First-principles data

## Ag₂₄F₄₈Ni₇Sr in P1̄
r2SCAN+U results
shear modulus: 14 GPa
Young's modulus: 39 GPa

## BaTa10S4 in P4/mmm
r²SCAN results
shear modulus: 45 GPa
Young's modulus: 120 GPa

## Cr₅Ga₂S₈ in C2/m
r²SCAN results
shear modulus: 33 GPa
Young's modulus: 83 GPa

## MgN₃Ti₂ in C2/m
r²SCAN results
shear modulus: 193 GPa

## F₂Pb in Fm3̄m
r2SCAN+rVV10 results
shear modulus: 25 GPa
Young's modulus: 67 GPa
measured: shear modulus = 22.43 GPa (fluorite, 298 K, Hill average of single-crystal elastic constants, resonance), Young's modulus = 60.6 GPa (β)

## Ni₂SnY₆ in Immm
r²SCAN results
shear modulus: 26 GPa
Young's modulus: 68 GPa

## Cu2SiS3 in Cmc21
r²SCAN results
shear modulus: 37 GPa
Young's modulus: 99 GPa

## Hf4Au3AlN2 in P-3m1
r²SCAN results
shear modulus: 71 GPa
Young's modulus: 186 GPa